{"compound": "a-InGaZnO₄ model prepared by cooling at 3 K/ps", "system": "In atom (neighbours O at 2.04, 2.07, 2.11 and 2.11 Å; nearest metal Zn at 3.16 Å; 3.92 Å from the defect) at an O vacancy (charge +2; the missing O was bonded to 3 Ga; nearest metals Ga at 1.7 Å, Ga at 2.1 Å, Ga at 2.7 Å, Ga at 2.7 Å and In at 3.3 Å)", "method": "HSE06 ΔSCF on r2SCAN geometries", "remark": "not checked against measurements; a learned potential made the glass; includes a lasting rearrangement of the glass; without the cell's charged background, about 0.2 eV higher per unit of positive charge", "In 3d core-level binding energy shift relative to the In average in the defect-free film [eV]": 0.26}